First-principles data

With r²SCAN, we obtain for a (010)-oriented surface of CdRbSe2Tl [C2/m] (6.6 Å film) (remark: doubtful: it includes the strain energy of another functional's geometry) a specific surface energy of 0.3 J/m^2.

With PBEsol+D3, we obtain for B7N4P3 [Cm] (remark: doubtful: it includes the strain energy of another functional's geometry) a ΔEf of -0.5 eV/atom.

With r²SCAN, we obtain for a neutral vacant Co site (Va_Co) (site 1 of 5) in Ag2Co5Ni [Cm] (24-atom cell, from the pure elements) (remark: doubtful: it includes the strain energy of another functional's geometry) a ΔEf of 0.7 eV.

Calculations on a (110)-oriented surface of GaPtV [I4mm] (7.8 Å film) with HSEsol (remark: doubtful: it includes the strain energy of another functional's geometry) yield a specific surface energy of 2.1 J/m^2.